Simulation summary

r²SCAN gives CsNaAu2 in Pnma a modulus of rigidity of 10 GPa and an E-modulus of 25 GPa.
r2SCAN+rVV10 predicts that the (100) face of Er4Sb3Se in I4/mmm, no. 139 has a workfunction of 3.59 eV.
G0W0 from r2SCAN gives Cs2HfO3 in Cmcm a calculated difference between the direct and fundamental G0W0 band gaps without excitonic effects of 0.02 eV.
r²SCAN predicts that interstitial Cl in K2Cs2TeO5 in P4_2/mnm, no. 136 (remark: may include the filling of a band) has an interstitial chlorine binding energy of 0.30 eV.
the study of a defect (r2SCAN, against HSE06's band edges) predicts that a Pt dopant on a Ga site in hexagonal GaN has an E_f(defect) at EF = (EV + EC)/2 for the most favorable chemical potentials of 6.77 eV.
the study of adsorption in BEEF-vdW (on RPBE's structures) predicts that the (001) face of Bi3TeS6 in P2_1/m, no. 11 has a σ_BEEF-vdW(ΔE_ads(H)) of 0.06 eV.
HSE06 predicts that Ta6Ca4O19 in I23, no. 197 has a ΔHf of -3.03 eV/atom.
r2SCAN+rVV10 predicts that TiAgTlTe3 in P2_1/m, no. 11 has a total magnetic moment per atom of 0.00 μB per atom.
r²SCAN gives Rh4ThB4 in P4_2/nmc, no. 137 a bulk modulus B of 249 GPa.
r²SCAN predicts that PdAg18N6Se5O18 in P3, no. 143 (ISPIN = 1) has a volume of 14.7 Å^3/atom.
HSE06 predicts that Sc7AgB24O48 in P1, no. 1 has a calculated VBM–CBM gap of 1.50 eV.
r²SCAN gives Hf2ZrIrN in Cmcm a ΔHf of -1.30 eV/atom.
RPA, on RPBE's structures gives the (111) face of L12 InPt3 in Pm-3m, no. 221 a hydrogen adsorption energy in the random phase approximation of -0.56 eV, a ΔE_ads of CO at the RPA level of -1.37 eV and a RPA adsorption energy of H relative to that of CO of 0.81 eV.
r²SCAN gives Pb2SiO6 in Ibam, no. 72 a ΔHf of -1.43 eV/atom.
r²SCAN predicts that the (310) face of ZnHf in Pm-3m, no. 221 has a workfunction of 3.96 eV.
r²SCAN gives the (211) face of AuCu3-type Sn3Y a workfunction of 3.90 eV.
In the lab, In2S3 (β, I41/amd) shows a smallest direct gap of 2.03 eV (300 K, optical) and a band gap of 2.0 eV. HSE06 predicts that corundum-type In2S3 has a calculated min. direct gap of 1.63 eV and a calculated electronic band gap Eg with SOC included of 1.40 eV.
r²SCAN predicts that the (0001) face of ZrBaTeO6 in P-31c, no. 163 has a surface energy of 0.71 J/m².
r2SCAN+rVV10 gives the (110) face of SnNa8Sb4 in Fd-3m, no. 227 a surface energy of 0.36 J/m².
r²SCAN gives a neutral In vacancy in InTi4N3 in P63/mmc a vacancy-induced change in total magnetic moment of 0.00 μB.
r²SCAN gives the (116) face of Ni2Mn in I4_1/amd, no. 141 a H2O adsorption energy ΔE_ads in the molecular state from r2SCAN of -0.56 eV.
r²SCAN gives Ru6MnTa5 in Immm, no. 71 a ρ of 14.03 g cm⁻³, a formation energy ΔEcp relative to the most competing phases of 31 meV atom⁻¹, an E_coh per atom of 7.14 eV/atom and a DOS(EF) of 0.73 per eV per atom.
r²SCAN predicts that the (001) surface of PdTe5 in P2/m has a workfunction of 4.59 eV.
derived from HSE06 and from a hydrogen-like model (on r2SCAN's band mass) gives Ga on Ge's site in CdZnGe2P4 in I-4 an energy distance of the dopant acceptor level from the valence or conduction band edge, whichever is closer of 0.03 eV.